BaEuZr₂O₆ (space group P4/mmm) by DFT (r2SCAN) -> spontaneous magnetization 0.56 T
InSb₃ (space group Cmcm) by r²SCAN+rVV10 -> density of states at the Fermi energy including spin-orbit interaction 0.39 per eV per atom